Calculated properties

| Formula | System | Theory | Voronoi spin population of the atom [electrons] |
|---|---|---|---|
| monoclinic HfO2 | Y_Hf–F_O center, charge +1, spin 1/2, on the O site with 3 Hf at a mean 2.08 Å, about C1 symmetry, nucleus: F with 2 Hf at 2.11 to 2.26 Å and 1 Y at 2.23 Å, part of the defect, 2.82 Å from the atom with the most spin | r²SCAN on HSE06 geometries | 0.001 |